Q: What does DFT (r2SCAN) give for CaYIr4 (F-43m)?
A: The minimum Ir–Ir interatomic distance is 2.66 Å, the nearest-neighbour Ca–Ir distance is 3.12 Å and the nearest-neighbour Y–Ir distance is 3.12 Å.

Q: What does DFT (r2SCAN) give for tetragonal VCuZn₂ (P4/mmm)?
A: The electric field gradient Vzz at V is 1.07 ×10²¹ V/m², the asymmetry parameter of the electric field gradient at V is 0.00, the V quadrupolar coupling constant CQ (absolute value) is 1.35 MHz, the highest pure quadrupole resonance frequency of vanadium is 0.289 MHz, the electric field gradient Vzz at Cu is 2.42 ×10²¹ V/m² and the asymmetry parameter of the electric field gradient at Cu is 0.00.

Task: estimate the r2SCAN+rVV10 result for tetragonal BaSbTe₂F (P4/nmm).
Answer: energy above the convex hull 39 meV atom⁻¹, cohesive energy 3.91 eV atom⁻¹, crystallographic density Dx 5.85 g/cm^3 and heat of formation with spin-orbit effects included -1.721 eV atom⁻¹

Task: estimate the DFT (r2SCAN) result for tetragonal YPt₂Au (P4/mmm).
Answer: average atomic basin volume of yttrium from Bader analysis 12.5 Å³, average atomic basin volume of platinum from Bader analysis 19.9 Å³ and average atomic basin volume of gold from Bader analysis 19.1 Å³